First-principles data

VASP (r2SCAN) run on GaP doped with Mg to 1×10¹³ cm⁻³ at a strain of +0.45% finished: binding energy = 46.0 meV, ⟨r²⟩^(1/2) = 2.45 nm, temperature at which carriers freeze out = 52.1 K
VASP (r2SCAN) run on silicon doped with 3×10¹³ cm⁻³ of gallium at a strain of +0.3% finished: binding energy = 43.5 meV, temperature at which carriers freeze out = 55.4 K
VASP (PBEsol) run on Si with 1×10¹⁵ cm⁻³ B at +0.35% strain finished: binding energy = 35.6 meV, ⟨r²⟩^(1/2) = 2.98 nm, temperature at which carriers freeze out = 68.9 K
effective-mass theory with HSE06 parameters and dopant level run on InP with 9×10¹⁴ cm⁻³ Cd at +0.53% strain finished: binding energy = 40.3 meV, ⟨r²⟩^(1/2) = 2.52 nm
effective-mass theory with HSE06 parameters and dopant level run on GaAs with 1×10¹³ cm⁻³ Ge at +0.4% strain finished: binding energy = 27.9 meV, ⟨r²⟩^(1/2) = 3.48 nm
VASP (r2SCAN) run on GaAs doped with Si to 1×10¹³ cm⁻³ at a strain of +0.35% finished: binding energy = 25.0 meV, ⟨r²⟩^(1/2) = 3.87 nm, temperature at which carriers freeze out = 32.8 K
effective-mass theory with HSE06 parameters and dopant level run on InP containing 2×10¹⁴ C atoms/cm³ and strained by +0.6% finished: binding energy = 35.8 meV, ⟨r²⟩^(1/2) = 2.78 nm
VASP (PBEsol) run on InP doped with Ca to 1.5×10¹³ cm⁻³ at a strain of +0.6% finished: binding energy = 25.7 meV, temperature at which carriers freeze out = 34.4 K
VASP (PBEsol) run on GaAs doped with Zn to 2×10¹³ cm⁻³ at a strain of +0.315% finished: binding energy = 21.2 meV, ⟨r²⟩^(1/2) = 4.56 nm, temperature at which carriers freeze out = 31.4 K
VASP (r2SCAN) run on InP doped with Mg to 3×10¹³ cm⁻³ at a strain of −0.165% finished: binding energy = 36.5 meV, ⟨r²⟩^(1/2) = 2.92 nm, temperature at which carriers freeze out = 45.8 K